compound & space group & case & functional & remark & result \\
\hline
orthorhombic barium monosilicide & Imma, no. 74 & using the BaAl cell parameters & N12 & - & density of electronic states g(E) within roughly 0.2 eV on either side of the Fermi level 0.377 states/eV per atom; mean magnitude of the group velocity on the Fermi surface 4.430 10⁵ m/s \\
orthorhombic AlWO$_4$ & Cmmm, no. 65 & - & HSE & - & density of electronic states g(E) within roughly 0.2 eV on either side of the Fermi level 0.048 states/eV per atom \\
tetragonal Ti$_2$PtNiCu$_2$Al$_2$ & P$\bar{4}$m2, no. 115 & - & HSE & doubtful: the average over energy may be far from the value at the Fermi level itself, and can even change the other way & density of electronic states g(E) within roughly 0.2 eV on either side of the Fermi level 0.290 states/eV per atom \\
orthorhombic TiMoPtAl$_5$ & Pmm2, no. 25 & - & HISS & - & density of electronic states g(E) within roughly 0.2 eV on either side of the Fermi level 0.395 states/eV per atom \\